Calculated properties

DFT-r2SCAN gives a free-standing (101) slab, 1.12 nm thick, of CuAl2 (I4/mcm, #140) (18 atomic layers, Al termination top and bottom, bulk-truncated d12(Al–Cu) = 0.34 Å, ordered Cl adatoms (4.3 nm⁻²) on the top face only) a relaxed interlayer spacing (layers 1 and 2 from the top) of 0.201 Å, a relaxed interlayer spacing (layers 2 and 3 from the top) of 0.511 Å and a relaxed interlayer spacing (layers 3 and 4 from the top) of 1.039 Å.
RPBE on r2SCAN geometries gives In on Nb's site in Nb2N (P-31m) (remark: not checked against measurements) a solution energy (against bulk In and bulk Nb) of 2.98 eV.